Computed values

Q: What does DFT-HSE06 give for TlAlPAs [Cm] (on the lattice of InAlPAs)?
A: The theoretical E_gap is 1.09 eV.